With ωB97M-V//r2SCAN+rVV10, we obtain for octafluorocyclobutane adsorbed on bare GaAs(110) (adsorbed without dissociation, 0.74/nm²) (remark: the same calculation in r2SCAN+rVV10 missed its lab check) an adsorption energy, defined as E(adsorbate/surface) − E(surface) − E(free adsorbate) of -0.45 eV.

With DFT (r2SCAN), we obtain for an H atom (neighbours In at 1.78 Å (which has 5 O), In at 2.10 Å (4 O); nearest O at 2.66 and 2.69 Å; H at 2.16 Å) at an O vacancy holding two H (charge 0; as two H on metals; the missing O was bonded to 3 In; nearest metals In at 2.1 Å, In at 2.2 Å, In at 2.2 Å, In at 3.0 Å and In at 3.4 Å) in a-InGaZnO (In:Ga:Zn = 4:1:1) (remark: such values missed their lab check, which had only other elements; a learned potential made the glass) a nuclear quadrupole coupling constant C_Q of ²H of 0.072 MHz and a η (EFG) of 0.07.